Simulation summary

InGaZnO$_{4}$ (space group P2/m), O$_{i}$–O$_{i}$ complex, ordered cation arrangement, net magnetization 0 μB (q = 0), 1 μB (q = -1), local-minimum rather than ground-state structure for q = 0 | HISS (remark: a lower electronic state was found; it has rearranged away from the named sites; one charge is never the lowest (negative U); the pair isn't bound at some charges; one vibration describes it poorly; such barriers missed their lab check, and real ones can be far lower) | classical capture barrier from the configuration-coordinate curves (electron capture at charge 0) 1.05 eV | classical capture barrier from the configuration-coordinate curves (hole capture at charge -1) 0.16 eV